Task: estimate the r2SCAN result for RuRhPdPt in P4mm.
Answer: mean Bader basin volume (Ru) 12.9 Å³, mean Bader basin volume (Rh) 14.0 Å³, mean Bader basin volume (Pd) 14.5 Å³ and mean Bader basin volume (Pt) 15.9 Å³

Task: estimate the r²SCAN+rVV10 result for C$_{3}$H$_{2}$KN$_{5}$O$_{5}$ in P2$_{1}$/c.
Answer: mean Bader basin volume (K) 19.5 Å³, mean Bader basin volume (C) 6.0 Å³, mean Bader basin volume (O) 14.8 Å³, mean Bader basin volume (N) 11.6 Å³ and mean Bader basin volume (H) 2.9 Å³

Q: What does r2SCAN give for Ca2ZnBiN in P4/mmm?
A: The mean Bader basin volume (Ca) is 13.4 Å³, the mean Bader basin volume (Zn) is 16.3 Å³, the mean Bader basin volume (Bi) is 43.2 Å³ and the mean Bader basin volume (N) is 16.6 Å³.

Task: estimate the r²SCAN+U result for Mg$_{2}$Nb$_{2}$MoO$_{8}$ in C2/c.
Answer: mean Bader basin volume (Mg) 4.8 Å³, mean Bader basin volume (Nb) 9.7 Å³, mean Bader basin volume (Mo) 12.3 Å³ and mean Bader basin volume (O) 13.4 Å³

Q: What does r2SCAN give for Cs$_{3}$GdV$_{2}$O$_{8}$ in P$\bar{3}$m1?
A: The mean Bader basin volume (Cs) is 34.1 Å³, the mean Bader basin volume (Gd) is 14.8 Å³, the mean Bader basin volume (V) is 7.4 Å³ and the mean Bader basin volume (O) is 17.5 Å³.

Q: What does r2SCAN give for Ca2Pt2Sn3 in C2/m?
A: The mean Bader basin volume (Ca) is 14.4 Å³, the mean Bader basin volume (Pt) is 28.2 Å³ and the mean Bader basin volume (Sn) is 25.3 Å³.

Task: estimate the r2SCAN result for Rh$_{2}$CuAl in Fm$\bar{3}$m.
Answer: mean Bader basin volume (Rh) 18.1 Å³, mean Bader basin volume (Cu) 10.3 Å³ and mean Bader basin volume (Al) 5.3 Å³

Task: estimate the r2SCAN result for Tb$_{2}$Mo$_{3}$Si$_{4}$ in P2$_{1}$/c.
Answer: mean Bader basin volume (Tb) 15.7 Å³, mean Bader basin volume (Mo) 16.7 Å³ and mean Bader basin volume (Si) 17.5 Å³

Task: estimate the r2SCAN result for O3-NaScO$_{2}$ in R$\bar{3}$m.
Answer: mean Bader basin volume (Na) 7.9 Å³, mean Bader basin volume (Sc) 8.4 Å³ and mean Bader basin volume (O) 15.1 Å³

Task: estimate the r2SCAN result for stannite-type copper zinc tin sulphide.
Answer: mean Bader basin volume (Cu) 13.9 Å³, mean Bader basin volume (Zn) 13.2 Å³, mean Bader basin volume (Sn) 18.6 Å³ and mean Bader basin volume (S) 24.7 Å³

Task: estimate the r2SCAN result for Ca2Pt3GaSi4 in P-4m2.
Answer: mean Bader basin volume (Ca) 12.9 Å³, mean Bader basin volume (Pt) 25.9 Å³, mean Bader basin volume (Ga) 15.7 Å³ and mean Bader basin volume (Si) 14.0 Å³

Task: estimate the r2SCAN result for Gd(SeO$_{4}$)Cl in C2/m.
Answer: mean Bader basin volume (Gd) 14.5 Å³, mean Bader basin volume (Se) 8.2 Å³, mean Bader basin volume (Cl) 29.2 Å³ and mean Bader basin volume (O) 15.6 Å³

Task: estimate the r2SCAN result for La5Mg4Ga4 in I4/m.
Answer: mean Bader basin volume (La) 28.4 Å³, mean Bader basin volume (Mg) 10.7 Å³ and mean Bader basin volume (Ga) 40.5 Å³

Q: What does r2SCAN give for Mn20Si12C in P2/m?
A: The mean Bader basin volume (Mn) is 11.0 Å³, the mean Bader basin volume (Si) is 14.4 Å³ and the mean Bader basin volume (C) is 9.7 Å³.

Task: estimate the r2SCAN result for Ni$_{5}$Pt in P4/mmm.
Answer: mean Bader basin volume (Ni) 10.7 Å³ and mean Bader basin volume (Pt) 15.5 Å³

Q: What does r²SCAN+rVV10 give for CuInGa4Te8 in P-42m?
A: The mean Bader basin volume (Cu) is 17.0 Å³, the mean Bader basin volume (In) is 24.3 Å³, the mean Bader basin volume (Ga) is 18.4 Å³ and the mean Bader basin volume (Te) is 39.1 Å³.

Task: estimate the r²SCAN+rVV10 result for C$_{4}$H$_{6}$CdN$_{8}$S$_{2}$ in P2$_{1}$/c.
Answer: mean Bader basin volume (Cd) 16.3 Å³, mean Bader basin volume (C) 8.1 Å³, mean Bader basin volume (N) 12.1 Å³, mean Bader basin volume (H) 5.9 Å³ and mean Bader basin volume (S) 25.2 Å³

Q: What does r²SCAN+U+rVV10 give for CuMg$_{5}$Cl$_{12}$ in C2/m?
A: The mean Bader basin volume (Cu) is 10.5 Å³, the mean Bader basin volume (Mg) is 5.4 Å³ and the mean Bader basin volume (Cl) is 29.6 Å³.

Task: estimate the r2SCAN result for HfNbAg in P4/nmm.
Answer: mean Bader basin volume (Hf) 16.7 Å³, mean Bader basin volume (Nb) 19.7 Å³ and mean Bader basin volume (Ag) 20.1 Å³

Task: estimate the r2SCAN result for Mg$_{7}$Ga$_{2}$Al$_{2}$ in C2/m.
Answer: mean Bader basin volume (Mg) 9.8 Å³, mean Bader basin volume (Ga) 43.6 Å³ and mean Bader basin volume (Al) 33.3 Å³

Q: What does r2SCAN give for Y$_{3}$Mg$_{2}$Pd$_{2}$CuAl in Amm2?
A: The mean Bader basin volume (Y) is 16.8 Å³, the mean Bader basin volume (Mg) is 8.6 Å³, the mean Bader basin volume (Pd) is 34.4 Å³, the mean Bader basin volume (Cu) is 33.3 Å³ and the mean Bader basin volume (Al) is 17.9 Å³.

Task: estimate the r2SCAN result for monocalcium silicate in P2$_{1}$/m.
Answer: mean Bader basin volume (Ca) 12.4 Å³, mean Bader basin volume (Si) 2.8 Å³ and mean Bader basin volume (O) 16.8 Å³

Q: What does r2SCAN give for CeAg2TeO6 in R-3?
A: The mean Bader basin volume (Ag) is 17.7 Å³, the mean Bader basin volume (Ce) is 15.4 Å³, the mean Bader basin volume (Te) is 8.4 Å³ and the mean Bader basin volume (O) is 12.4 Å³.

Q: What does r²SCAN+U give for PuHfO$_{3}$ in Pnma?
A: The mean Bader basin volume (Pu) is 19.9 Å³, the mean Bader basin volume (Hf) is 9.9 Å³ and the mean Bader basin volume (O) is 12.7 Å³.